DFT results

With PBEsol ΔSCF on r²SCAN+rVV10 geometries, we obtain for an O atom (bonded to Mo) of intact adsorbed MoO2Cl2 on clean m-ZrO2(-111) (θ = 0.75 nm⁻²) (remark: its lab check passed, but had no case like this; at best metastable, as a reacted form is lower) a core-level O 1s binding energy (from the vacuum level of the adsorbate-free surface, calibrated to one measured line) of 535.97 eV and a core-level O 1s binding-energy shift (relative to the substrate's own line) of 0.63 eV.

Calculations on the reaction O-H* + CoCp2 → O-Co(C5H5)* + CpH (CoCp2 = bis(cyclopentadienyl)cobalt) at a full inhibitor layer of acetic acid (bound by AcOH + OH* → C2H3O2* + H2O; 0.7 per nm²) on methylated amorphous SiO2 with 2.8 Si-CH3/nm² and 1.4 OH/nm² (model of SiOCH) (1.45 nm² supercell) with HSE06-D3(BJ)//r²SCAN+rVV10 (remark: not checked against measurements; from a constrained structure, not a true saddle; one patch of a glass that a learned potential made; the slab may have a lower form; the true top may be higher) yield a transition-state energy (relative to the separated reactants) of 0.99 eV, an activation barrier (from the adsorbed state) of 1.62 eV and a shift of the transition-state energy by the inhibitor (inhibited less uninhibited surface, each at its best site) of 0.64 eV.

Calculations on the gas-phase dissociative electron attachment e⁻ + AlHMeCl → AlMeCl⁻ + H with CCSD(T)//ωB97X-D3(BJ) (remark: not checked against measurements) yield a thermochemical threshold energy at 0 K of 2.01 eV.

Calculations on a surface Si atom (bonded to 3 Si, and to O of the adsorbate; 0.4 Å below the adsorbate-free surface's top heavy atom) beside intact adsorbed EtCOOH on p(2×2) asymmetric-dimer reconstruction of clean Si(100) (θ = 0.85 nm⁻²) with r²SCAN+rVV10 yield a shortest bond length Si-Si of 2.34 Å, a longest bond length Si-Si of 2.35 Å and a bond length Si-O (to the adsorbate) of 1.70 Å.

With PBEsol on r²SCAN+rVV10 geometries, we obtain for the 6-cation-layer unsupported (112) slab of anatase TiO2 (space group I41/amd) (adsorbate density 4 H2O/29 Å² on each face) (remark: not checked against measurements; some molecules are loosely bound and turn easily; sensitive to the arrangement of H) a magnitude of the difference between its faces' vacuum levels of 0.00 eV.

Calculations on a free-standing 1.88 nm thick (110) film of scandium trialuminide (Al3Sc) (Pm-3m, cubic) (conduction along [001] at 300 K, 13 layers of atoms, each face ending in aluminum) with r²SCAN (remark: not checked against measurements) yield a ballistic conductance per width (Fermi level shifted by -0.2 eV) of 13.0 G₀/nm, a ballistic conductance per width (Fermi level shifted by -0.1 eV) of 13.6 G₀/nm, a ballistic conductance per width (Fermi level shifted by +0.1 eV) of 11.1 G₀/nm and a ballistic conductance per width (Fermi level shifted by +0.2 eV) of 10.9 G₀/nm.

With PBE0-D3(BJ)//ωB97X-D3(BJ), we obtain for the pre-reaction complex of the gas-phase insertion TaI5 + SiCl2 → Ta(SiCl2I)I4 (total electron spin 0) (remark: not checked against measurements) an enthalpy at 298 K relative to the separated reactants of -66.0 kJ/mol.

Calculations on Co-decorated Σ11 (113)[1-10] STGB of FCC Cu (substituted for Cu, areal solute concentration 3.14 atoms/nm²) with PBEsol (remark: the solute's site lies off the boundary plane) yield a magnetic moment of the Co solute of 1.21 μB.